Simulation summary

[r2SCAN+D3(BJ)] NbW2MoS8 (No. 8): a = 25.07 Å, cell length b = 3.212 Å, cell length c = 5.569 Å, β (conventional cell) = 102.8 °
[DFT-PBEsol] Al2PAs (No. 160): a = 3.940 Å, cell length c = 38.61 Å, density ρ = 3.068 g/cm³, mean nearest-neighbour distance = 2.396 Å, minimum nearest-neighbour distance = 2.369 Å
[DFT-PBE] SrGaAlTe4 (No. 23), cesium dopant on a strontium site, 1 out of 4: a = 6.759 Å, cell length b = 8.540 Å, cell length c = 8.571 Å, mean dopant-site bond length (CN = 8) = 3.745 Å, per-atom volume change ΔV/V0 = 4.475 %
[DFT-PBEsol] MoWN2 (P3m1): a = 2.836 Å, cell length c = 11.41 Å